With hybrid DFT (HSE06), we obtain for CsRb₂MgI₅ (Immm, no. 71) a calculated bandgap energy of 3.95 eV.